DFT results

Crystal, Space group, Method, Remark, Lowest optical phonon at the zone centre (negative if imaginary) [cm⁻¹]
tetragonal YSc2ZnN (yttrium scandium zinc nitride), "P4/mmm, No. 123", PBEsol, -, 97.35
TiFeNiGa, F-43m, PBEsol, not the ground state, 212.5
Y2PdAu3Ga4, P-4m2, PET-OMat-S (machine-learned potential), -, 39.69
tetragonal HgK2SiTe4, "I-42m, No. 121", PBEsol, -, 27.81